First-principles data

## oxidative addition RhH(CO)3(g) + SiH2Cl2(g) → RhH(SiH2Cl)Cl(CO)3(g)
transition-state theory with Eckart tunneling on r2SCAN-D4//ωB97X-D3(BJ) results
remark: the same calculation in ωB97M-V missed its lab check on rates; may be far slower at low pressure
log10 of the rate constant in cm³ molecule⁻¹ s⁻¹ (100 °C, high-pressure limit): -22.7
log10 of the rate constant in cm³ molecule⁻¹ s⁻¹ (200 °C, high-pressure limit): -21.2
log10 of the rate constant in cm³ molecule⁻¹ s⁻¹ (300 °C, high-pressure limit): -20.1
log10 of the rate constant in cm³ molecule⁻¹ s⁻¹ (400 °C, high-pressure limit): -19.4

## gas-phase silylation Ni(CH2CHCH2)Cp + SiH4 → Ni(SiH3)Cp + CH3CHCH2
transition-state theory with Eckart tunneling on r2SCAN-D4//ωB97X-D3(BJ) results
remark: not checked against measurements; part of the path wasn't followed, so the barrier may be higher; needs a change of spin, so may be far slower
log10 of the rate constant in cm³ molecule⁻¹ s⁻¹ (100 °C, singlet path, high-pressure limit): -21.9
log10 of the rate constant in cm³ molecule⁻¹ s⁻¹ (200 °C, singlet path, high-pressure limit): -19.9
log10 of the rate constant in cm³ molecule⁻¹ s⁻¹ (300 °C, singlet path, high-pressure limit): -18.6
log10 of the rate constant in cm³ molecule⁻¹ s⁻¹ (400 °C, singlet path, high-pressure limit): -17.7

## the gas-phase protolysis Al(CH3)2Cl + HI → Al(CH3)2I + HCl
transition-state theory with Eckart tunneling on ωB97M-V//ωB97X-D3(BJ) results
remark: this method missed its lab check on rates
log10 of the rate constant in cm³ molecule⁻¹ s⁻¹ (100 °C, high-pressure limit): -14.6
log10 of the rate constant in cm³ molecule⁻¹ s⁻¹ (200 °C, high-pressure limit): -14.3
log10 of the rate constant in cm³ molecule⁻¹ s⁻¹ (300 °C, high-pressure limit): -14.1
log10 of the rate constant in cm³ molecule⁻¹ s⁻¹ (400 °C, high-pressure limit): -13.9

## gas-phase proton-transfer reaction TaCl5 + HCOOH → Ta(HCOO)Cl4 + HCl
transition-state theory with Eckart tunneling on PBE0-D3(BJ)//ωB97X-D3(BJ) results
remark: the same calculation in ωB97M-V missed its lab check on rates
log10 of the rate constant in cm³ molecule⁻¹ s⁻¹ (100 °C, high-pressure limit): -14.4
log10 of the rate constant in cm³ molecule⁻¹ s⁻¹ (200 °C, high-pressure limit): -14.2
log10 of the rate constant in cm³ molecule⁻¹ s⁻¹ (300 °C, high-pressure limit): -14.0
log10 of the rate constant in cm³ molecule⁻¹ s⁻¹ (400 °C, high-pressure limit): -13.8

## the gas-phase ligand exchange MoF6 + AlH3 → MoHF5 + AlH2F
transition-state theory with Eckart tunneling on PBE0-D3(BJ)//ωB97X-D3(BJ) results
remark: not checked against measurements; overstated, as the saddle lies below the reactants
log10 of the rate constant in cm³ molecule⁻¹ s⁻¹ (100 °C, high-pressure limit): -12.0
log10 of the rate constant in cm³ molecule⁻¹ s⁻¹ (200 °C, high-pressure limit): -12.1
log10 of the rate constant in cm³ molecule⁻¹ s⁻¹ (300 °C, high-pressure limit): -12.1
log10 of the rate constant in cm³ molecule⁻¹ s⁻¹ (400 °C, high-pressure limit): -12.1

## gas-phase proton-transfer reaction AlH(CH3)2 + CH3OH → Al(CH3O)(CH3)2 + H2
transition-state theory with Eckart tunneling on PBE0-D3(BJ)//ωB97X-D3(BJ) results
remark: the same calculation in ωB97M-V missed its lab check on rates; overstated, as the saddle lies below the reactants
log10 of the rate constant in cm³ molecule⁻¹ s⁻¹ (100 °C, high-pressure limit): -9.5
log10 of the rate constant in cm³ molecule⁻¹ s⁻¹ (200 °C, high-pressure limit): -10.1
log10 of the rate constant in cm³ molecule⁻¹ s⁻¹ (300 °C, high-pressure limit): -10.7
log10 of the rate constant in cm³ molecule⁻¹ s⁻¹ (400 °C, high-pressure limit): -11.2

## gas-phase proton-transfer reaction WCl5 + HCOOH → W(HCOO)Cl4 + HCl
transition-state theory with Eckart tunneling on PW6B95-D3(BJ)//ωB97X-D3(BJ) results
remark: the same calculation in ωB97M-V missed its lab check on rates; strong spin-orbit coupling is left out
log10 of the rate constant in cm³ molecule⁻¹ s⁻¹ (100 °C, high-pressure limit): -15.2
log10 of the rate constant in cm³ molecule⁻¹ s⁻¹ (200 °C, high-pressure limit): -14.9
log10 of the rate constant in cm³ molecule⁻¹ s⁻¹ (300 °C, high-pressure limit): -14.6
log10 of the rate constant in cm³ molecule⁻¹ s⁻¹ (400 °C, high-pressure limit): -14.4

## gas-phase reaction HfCpCl3 + Si(OSiH3)3 → HfCpCl2 + SiCl(OSiH3)3, second reactant: a molecular model of an E′ centre, which is a threefold Si with an unpaired electron; surface modeled: silica
transition-state theory with Eckart tunneling on PW6B95-D3(BJ)//ωB97X-D3(BJ) results
remark: not checked against measurements; overstated, as the saddle lies below the reactants; strong spin-orbit coupling is left out
log10 of the rate constant in cm³ molecule⁻¹ s⁻¹ (100 °C, high-pressure limit): -17.5
log10 of the rate constant in cm³ molecule⁻¹ s⁻¹ (200 °C, high-pressure limit): -17.5
log10 of the rate constant in cm³ molecule⁻¹ s⁻¹ (300 °C, high-pressure limit): -17.4
log10 of the rate constant in cm³ molecule⁻¹ s⁻¹ (400 °C, high-pressure limit): -17.4

## gas-phase reaction MoOCl4 + Si(OH)(OSiH3)3 → MoO(OSi(OSiH3)3)Cl3 + HCl, second reactant: a molecular model of a lone silanol; surface modeled: silica
transition-state theory with Eckart tunneling on PBE0-D3(BJ)//ωB97X-D3(BJ) results
remark: not checked against measurements
log10 of the rate constant in cm³ molecule⁻¹ s⁻¹ (100 °C, high-pressure limit): -17.5
log10 of the rate constant in cm³ molecule⁻¹ s⁻¹ (200 °C, high-pressure limit): -17.4
log10 of the rate constant in cm³ molecule⁻¹ s⁻¹ (300 °C, high-pressure limit): -17.2
log10 of the rate constant in cm³ molecule⁻¹ s⁻¹ (400 °C, high-pressure limit): -17.1

## gas-phase formation of TaHBr4 and AlH2Br from TaBr5 and AlH3 via ligand exchange
transition-state theory with Eckart tunneling on PW6B95-D3(BJ)//ωB97X-D3(BJ) results
remark: not checked against measurements; in ωB97M-V at 300 °C it's limited by collisions, so only an upper bound; overstated, as the saddle lies below the reactants
log10 of the rate constant in cm³ molecule⁻¹ s⁻¹ (100 °C, high-pressure limit): -9.4
log10 of the rate constant in cm³ molecule⁻¹ s⁻¹ (200 °C, high-pressure limit): -9.3
log10 of the rate constant in cm³ molecule⁻¹ s⁻¹ (300 °C, high-pressure limit): -9.3
log10 of the rate constant in cm³ molecule⁻¹ s⁻¹ (400 °C, high-pressure limit): -9.3

## gas-phase addition of H2O to MoO2I2 to form MoO(OH)2I2
transition-state theory with Eckart tunneling on PW6B95-D3(BJ)//ωB97X-D3(BJ) results
remark: not checked against measurements; may be far slower at low pressure
log10 of the rate constant in cm³ molecule⁻¹ s⁻¹ (100 °C, high-pressure limit): -23.9
log10 of the rate constant in cm³ molecule⁻¹ s⁻¹ (200 °C, high-pressure limit): -21.9
log10 of the rate constant in cm³ molecule⁻¹ s⁻¹ (300 °C, high-pressure limit): -20.5
log10 of the rate constant in cm³ molecule⁻¹ s⁻¹ (400 °C, high-pressure limit): -19.4

## gas-phase proton-transfer reaction MoO2Br2 + N2H4 → MoO2(NH2NH)Br + HBr
transition-state theory with Eckart tunneling on PW6B95-D3(BJ)//ωB97X-D3(BJ) results
remark: the same calculation in ωB97M-V missed its lab check on rates
log10 of the rate constant in cm³ molecule⁻¹ s⁻¹ (100 °C, high-pressure limit): -17.3
log10 of the rate constant in cm³ molecule⁻¹ s⁻¹ (200 °C, high-pressure limit): -16.9
log10 of the rate constant in cm³ molecule⁻¹ s⁻¹ (300 °C, high-pressure limit): -16.6
log10 of the rate constant in cm³ molecule⁻¹ s⁻¹ (400 °C, high-pressure limit): -16.3